Simulation summary

Within DFT-r2SCAN, orthorhombic Mn4Fe3Al [Immm] is found to have a formation energy of -0.06 eV per atom.